Computed values

Calculations on LaMoF7 (space group Pmmn) with r2SCAN+rVV10 yield a bulk modulus of 42 GPa.